First-principles data

[r2SCAN+rVV10] bare Ru(0001), tetrakis(dimethylamido)hafnium adsorbed on a full inhibitor layer of acetic acid (bound by AcOH → C2H3O2* + ½ H2; 7.6 per nm²), less one molecule per cell,, 1.57 nm² cell: interatomic distance of the closest molecule–inhibitor hydrogen–hydrogen pair = 2.21 Å, vertical position of the precursor's Hf atom relative to the topmost non-hydrogen atom of the unperturbed layer, positive above = 4.0 Å, Bader net charge of the adsorbate = 0.01 e